Simulation summary

According to r2SCAN+rVV10, Cu1 Ni1 Sr1 Zn1 (R3m) has a formation energy of -0.14 eV/atom.